Computed values

Formula; Symmetry; Functional; Shortest bond length from Li to its first coordination sphere [Å]; Longest Li bond length in the first coordination shell [Å]
LiSb3O8; P21/c; DFT (PBEsol); 2.012; 2.151
monoclinic LiAgCSe₃; #9; DFT (PBEsol); 2.611; 3.061